First-principles data

MgSbSe2Br (C2/m); SevenNet-0 (machine-learned potential); volume 28.2 Å³ per atom